First-principles data

According to r²SCAN, the (001) surface of Nb2C [Pbcn] (ending in Nb over C) has a surface relaxation Δz of the outer Nb atoms (relative to the slab center, outward positive) of -0.33 Å.
At the r²SCAN level, a (100)-oriented monoclinic Nb5TiC4 surface [C2/m] (outermost layer Nb2C, subsurface TiNbC2) shows a surface relaxation Δz of the outer Nb atoms (relative to the slab center, outward positive) of -0.10 Å and a surface relaxation Δz of the outer C atoms (relative to the slab center, outward positive) of 0.07 Å.
At the r²SCAN level, a (001)-oriented surface of monoclinic Ti(CO3)2 (titanium(IV) carbonate) [P21/c] (outermost layer a half layer of O, subsurface C, 2 O, Ti, 2 O, C and 2 O) shows a surface relaxation Δz of the outer O atoms (relative to the slab center, outward positive) of -0.19 Å.
According to r²SCAN, the (101) surface of MgNiIr [Imma] (ending in half a plane of Ni over Mg) has a surface relaxation Δz of the outer Ni atoms (relative to the slab center, outward positive) of -0.04 Å.
At the r²SCAN level, a (001)-oriented monoclinic InCa4Ge4 surface [C2/c] (outermost layer a half layer of In, subsurface Ca) shows a surface relaxation Δz of the outer In atoms (relative to the slab center, outward positive) of -0.12 Å.
According to r²SCAN, a (100)-oriented monoclinic YSeO3F surface [P21/m] (outermost layer F, subsurface Se) has a surface relaxation Δz of the outer F atoms (relative to the slab center, outward positive) of -0.11 Å.
At the r²SCAN level, a (101)-oriented tetragonal Os2NdSi2 surface [I4/mmm] (outermost layer a half layer of Nd, subsurface Os) shows a surface relaxation Δz of the outer Nd atoms (relative to the slab center, outward positive) of -0.25 Å.
According to r²SCAN, a (110)-oriented tetragonal Ir5Sc2SiB2 surface [P4/mbm] (outermost layer a half layer of Si, subsurface ScIr2) has a surface relaxation Δz of the outer Si atoms (relative to the slab center, outward positive) of -0.21 Å.
According to r²SCAN, a (001)-oriented CuAu-I-type platinum manganese surface (outermost layer a half layer of Mn, subsurface Pt) has a surface relaxation Δz of the outer Mn atoms (relative to the slab center, outward positive) of -0.26 Å.
At the r²SCAN level, the (011) surface of Zn2SiO4 [Pbca] (ending in SiO over O) shows a surface relaxation Δz of the outer O atoms (relative to the slab center, outward positive) of -0.10 Å and a surface relaxation Δz of the outer Si atoms (relative to the slab center, outward positive) of -0.83 Å.
At the r2SCAN+rVV10 level, a (10-12)-oriented hexagonal CuSrSb surface [P63/mmc] (outermost layer CuSb, subsurface 2 Sr) shows a surface relaxation Δz of the outer Cu atoms (relative to the slab center, outward positive) of -0.31 Å and a surface relaxation Δz of the outer Sb atoms (relative to the slab center, outward positive) of 0.01 Å.
At the r²SCAN level, the (130) surface of BaZrGeO5 [C2/c] (ending in 2 O over O) shows a surface relaxation Δz of the outer O atoms (relative to the slab center, outward positive) of -0.24 Å.
At the r²SCAN level, a (103)-oriented tetragonal Ni2PrGe2 surface [I4/mmm] (outermost layer Ni, subsurface Ge) shows a surface relaxation Δz of the outer Ni atoms (relative to the slab center, outward positive) of -0.44 Å.
At the r²SCAN level, a (011)-oriented orthorhombic Nb2LaN3 surface [Immm] (outermost layer a half layer of La, subsurface N) shows a surface relaxation Δz of the outer La atoms (relative to the slab center, outward positive) of -0.27 Å.
According to r²SCAN, a (10-11)-oriented AlB2-type yttrium diboride surface (outermost layer B, subsurface Y) has a surface relaxation Δz of the outer B atoms (relative to the slab center, outward positive) of -0.31 Å.
At the r2SCAN+U level, a (010)-oriented monoclinic Ni3Se4O10Cl2 surface [C2/m] (outermost layer a half layer of NiCl2, subsurface 3 O) shows a surface relaxation Δz of the outer Ni atoms (relative to the slab center, outward positive) of -0.30 Å and a surface relaxation Δz of the outer Cl atoms (relative to the slab center, outward positive) of 0.13 Å.
At the r²SCAN level, a (110)-oriented monoclinic Ni7Zr2 surface [C2/m] (outermost layer a half layer of Ni, subsurface Zr, Ni and Ni) shows a surface relaxation Δz of the outer Ni atoms (relative to the slab center, outward positive) of -0.05 Å.
At the r²SCAN level, a (017)-oriented orthorhombic Ni3Co4 surface [Immm] (outermost layer Ni3Co4, subsurface Ni3Co4) shows a surface relaxation Δz of the outer Co atoms (relative to the slab center, outward positive) of -0.06 Å and a surface relaxation Δz of the outer Ni atoms (relative to the slab center, outward positive) of -0.03 Å.
According to r²SCAN, the (0001) surface of ZrFe6Ge4 [R-3m] (ending in Ge over 3 Fe) has a surface relaxation Δz of the outer Ge atoms (relative to the slab center, outward positive) of 0.17 Å.
At the r²SCAN level, a (111)-oriented cubic Gd2BaO4 surface [Fd-3m] (outermost layer a half layer of Gd, subsurface Ba) shows a surface relaxation Δz of the outer Gd atoms (relative to the slab center, outward positive) of -0.24 Å.
At the r²SCAN level, a (010)-oriented orthorhombic triiron boride surface (outermost layer Fe, subsurface FeB) shows a surface relaxation Δz of the outer Fe atoms (relative to the slab center, outward positive) of -0.12 Å.
According to r2SCAN+rVV10, a (001)-oriented surface of monoclinic CaSb2 (calcium diantimonide) [P21/m] (outermost layer Sb, subsurface Ca) has a surface relaxation Δz of the outer Sb atoms (relative to the slab center, outward positive) of -0.29 Å.
At the r²SCAN level, the (131) surface of Ti6C3N2 [C2/m] (ending in Ti6C3N2 over Ti6C3N2) shows a surface relaxation Δz of the outer C atoms (relative to the slab center, outward positive) of 0.04 Å and a surface relaxation Δz of the outer N atoms (relative to the slab center, outward positive) of 0.05 Å.
At the r²SCAN level, a (010)-oriented surface of orthorhombic BaNb2O6 (barium metaniobate) [C2221] (outermost layer 4 O, subsurface 2 O) shows a surface relaxation Δz of the outer O atoms (relative to the slab center, outward positive) of 0.22 Å.